{"formula": "rhombohedral In2Al5P4As3", "sg": "R3m", "case": "neutral vacant indium site (site 2 of 2), supercell of 42 atoms", "xc": "r2SCAN", "calculated energy gap between occupied and unoccupied states [eV]": 0.000}
{"formula": "cubic Ti3InN", "sg": "Pm-3m", "case": "arsenic on the titanium site, on 1 of 24 sublattice sites", "xc": "SCAN+rVV10", "calculated energy gap between occupied and unoccupied states [eV]": 0.000}